SrCaMgAs2 (Cmc21) by r2SCAN+rVV10 => calculated band gap 1.28 eV
MoS₂–WS₂ alloy (50% WS₂) doped with Nb to 10^20.63 cm⁻³, grown at 900 °C, anion share 0.85 and a hydrogen partial pressure of 10^−3.5 bar, with a post-growth anneal at 425 °C by HSE06 with PBEsol spin-orbit shift (remark: hydrogen from H2 or its compound with the anion, whichever gives it the lower chemical potential) => acceptor binding energy 0.172 eV
GaAs with Be impurities at a concentration of 6 × 10¹⁵ cm⁻³ by VASP (PBEsol) => E_b 25.0 meV, root-mean-square radius 4.65 nm, impurity freeze-out temperature 64.0 K
SnSe:Na (N_Na = 10^17.5 cm⁻³, T_growth = 300 °C, anion share = 1) by VASP (PBEsol with hybrid band edges) (remark: an upper limit) => base-10 logarithm of the compensating charge per cubic centimeter 12